Calculated properties

Ge_2O≡Ge• dangling bond with added SH, near the Al2O3/Ge(001) interface, interface 1 (Al2O3 on the upper Ge(001) face), 0.8 Å into the Ge by r2SCAN (remark: one site in one model; the site was built around H, so may be tight; a lower structure may be missing; not checked against measurements) => passivation reaction energy (negative if exothermic) exchanging atoms with orthorhombic S8 and H2 molecules (Fermi level at mid-gap of Ge) -0.90 eV, passivation reaction energy (negative if exothermic) from H2S, releasing 1/2 H2 (Fermi level at mid-gap of Ge) -0.61 eV
a Si dangling bond (backed by two Si and one Ge) with added SH near the interface of HfO2/SiO2 on Si0.75Ge0.25(001) strained to Si, 0.5 Å into the Si0.75Ge0.25 from interface 1, the upper (001) face of Si0.75Ge0.25 against SiO2 by HSE06 (remark: one site in one model; the site was built around H, so may be tight; a lower structure may be missing; its depth differs with its charge; not checked against measurements) => passivation reaction energy (negative if exothermic) exchanging atoms with orthorhombic S8 and H2 molecules (Fermi level at mid-gap of Si0.75Ge0.25) -1.84 eV, passivation reaction energy (negative if exothermic) from H2S, releasing 1/2 H2 (Fermi level at mid-gap of Si0.75Ge0.25) -1.41 eV
a Si dangling bond (backed by two Si and one O) with added SH near the interface of HfO2/SiO2 on Si(001), 0.5 Å into the Si from interface 4, the lower (001) face of Si against SiO2 by HISS (remark: one site in one model; the site was built around H, so may be tight; a lower structure may be missing; its depth differs with its charge; not checked against measurements) => passivation reaction energy (negative if exothermic) exchanging atoms with orthorhombic S8 and H2 molecules (Fermi level at mid-gap of Si) -2.25 eV, passivation reaction energy (negative if exothermic) from H2S, releasing 1/2 H2 (Fermi level at mid-gap of Si) -1.75 eV